Within r²SCAN, the S 2p core level of Hg4TeSeS2 [No. 121] (reference: 2H-TaS2, in space group 194) is found to have a Fermi-referenced E_B of 161.03 eV, a core-level binding energy shift of 0.22 eV, an initial-state shift of 0.51 eV and a relaxation contribution to the binding energy shift of -0.29 eV.

Within r²SCAN, the Ca 2p core level of Ca-Mn-Bi compound CaMnBi2 [No. 129] (reference: calcium, in space group 225) is found to have a Fermi-referenced E_B of 346.00 eV, a core-level binding energy shift of -0.20 eV, an initial-state shift of -0.43 eV and a relaxation contribution to the binding energy shift of 0.23 eV.

Within r²SCAN, the Si 2p core level of β-Mn3Al9Si (reference: silicon, in space group 227) is found to have a Fermi-referenced E_B of 99.28 eV, a core-level binding energy shift of 0.49 eV, an initial-state shift of 0.65 eV and a relaxation contribution to the binding energy shift of -0.17 eV.

Within r²SCAN, the Sn 3d core level of CoSn2 [I4/mcm] (reference: white tin, in space group 141) is found to have a Fermi-referenced E_B of 485.17 eV, a core-level binding energy shift of 0.27 eV, an initial-state shift of 0.09 eV and a relaxation contribution to the binding energy shift of 0.19 eV.

The S 2p core level of β-Mn-type Pd3Ag2S (reference: 2H-TaS2, in space group 194) was studied in r²SCAN, where its Fermi-referenced E_B equals 163.18 eV, its core-level binding energy shift equals 2.37 eV, its initial-state shift equals 2.67 eV and its relaxation contribution to the binding energy shift equals -0.31 eV.

The In 3d5/2 core level of calcium indium nitride (Ca2InN) [No. 63] was studied in HSE, where its Fermi-referenced E_B equals 440.93 eV.

Within r²SCAN, the Rh 3d core level of Nb-Rh compound NbRh [No. 123] (reference: rhodium, in space group 225) is found to have a Fermi-referenced E_B of 307.15 eV, a core-level binding energy shift of -0.05 eV, an initial-state shift of -0.29 eV and a relaxation contribution to the binding energy shift of 0.24 eV.

The In 3d core level of Sc-Zn-In compound ScZnIn2 [No. 123] (reference: indium, in space group 139) was studied in r²SCAN, where its Fermi-referenced E_B equals 443.75 eV, its core-level binding energy shift equals -0.15 eV, its initial-state shift equals -0.12 eV and its relaxation contribution to the binding energy shift equals -0.03 eV.

Within r²SCAN, the Ti 2p core level of ordered TiGe0.5Si0.5 [No. 11] (reference: titanium, in space group 194) is found to have a Fermi-referenced E_B of 454.02 eV, a core-level binding energy shift of 0.22 eV, an initial-state shift of 0.17 eV and a relaxation contribution to the binding energy shift of 0.05 eV.

Within r²SCAN, the V 2p core level of paramontroseite VO2 [No. 62] (reference: vanadium, in space group 229) is found to have a Fermi-referenced E_B of 513.05 eV, a core-level binding energy shift of 0.95 eV, an initial-state shift of 1.93 eV and a relaxation contribution to the binding energy shift of -0.99 eV.

Within r²SCAN, the Al 2p core level of Pd-Al compound Pd2Al [No. 62] (reference: aluminium, in space group 225) is found to have a Fermi-referenced E_B of 72.57 eV, a core-level binding energy shift of -0.13 eV, an initial-state shift of -0.48 eV and a relaxation contribution to the binding energy shift of 0.35 eV.

The Nb 3d core level of alpha-NbPt3 (reference: niobium, in space group 229) was studied in r²SCAN, where its Fermi-referenced E_B equals 204.17 eV, its core-level binding energy shift equals 1.87 eV, its initial-state shift equals 1.93 eV and its relaxation contribution to the binding energy shift equals -0.07 eV.

Within r²SCAN, the Ta 4f core level of Ta2Co [I4/mcm] (reference: tantalum, in space group 229) is found to have a Fermi-referenced E_B of 22.18 eV, a core-level binding energy shift of 0.58 eV, an initial-state shift of 0.51 eV and a relaxation contribution to the binding energy shift of 0.07 eV.

Within r²SCAN, the Si 2p core level of barium platinum silicide (BaPtSi) [No. 198] (reference: silicon, in space group 227) is found to have a Fermi-referenced E_B of 98.52 eV, a core-level binding energy shift of -0.27 eV, an initial-state shift of 0.15 eV and a relaxation contribution to the binding energy shift of -0.42 eV.

Within r²SCAN, the Rh 3d core level of zirconium rhodium boride (ZrRh3B) [No. 221] (reference: rhodium, in space group 225) is found to have a Fermi-referenced E_B of 307.56 eV, a core-level binding energy shift of 0.36 eV, an initial-state shift of 0.04 eV and a relaxation contribution to the binding energy shift of 0.32 eV.

The Y 3d core level of yttrium palladium silicide (YPdSi) [No. 59] (reference: yttrium, in space group 194) was studied in r²SCAN, where its Fermi-referenced E_B equals 156.03 eV, its core-level binding energy shift equals 0.23 eV, its initial-state shift equals -0.15 eV and its relaxation contribution to the binding energy shift equals 0.38 eV.